DFT results

C5H5CdIN6O (space group No. 14) by r2SCAN+rVV10 => main component V_zz of the EFG tensor at I 30.0 ×10²¹ V/m², asymmetry parameter η of the I EFG tensor 0.27, abs(C_Q) for I 499 MHz, highest I NQR frequency 148 MHz
Na2LiAs2 (space group No. 12) by r²SCAN => arsenic 4s density of states at the Fermi energy per eV per arsenic atom 0.005, arsenic 4p density of states at the Fermi energy per eV per arsenic atom 0.75
La2Rh4SnGe3 (space group P-4m2) by r²SCAN => D(E_F) 0.56 per eV per atom
C16H20Cl2FeMnN6O2 (space group No. 2) by r2SCAN+rVV10 => C44 9.1 GPa, C55 7.7 GPa, C66 8.7 GPa, C14 1.5 GPa, C15 -0.4 GPa, C16 0.8 GPa
Sr5Te4Se (space group No. 139) by r2SCAN+rVV10 => bulk modulus B_0 38 GPa
Ti2WRh9 (space group No. 123) by r²SCAN => D(E_F) 0.53 per eV per atom
Sc3NbMn8 (space group No. 1) by r²SCAN (remark: metallic, and in good metals electrons carry most of the heat) => bulk-to-shear modulus ratio 1.11, v_l 5.15 km s⁻¹, v_t 3.29 km s⁻¹, average acoustic velocity 3.62 km s⁻¹, Debye temperature T_D 424 K, minimum lattice thermal conductivity 1.0 W/m·K
Sr2YbRuO6 (space group P21/c), 99Ru Mössbauer spectrum by r²SCAN => Ru isomer shift relative to Ru metal 0.08 mm/s, Ru quadrupole coupling constant 0.05 mm/s, main component V_zz of the EFG tensor at Ru 0.65 ×10²¹ V/m², asymmetry parameter η of the Ru EFG tensor 0.29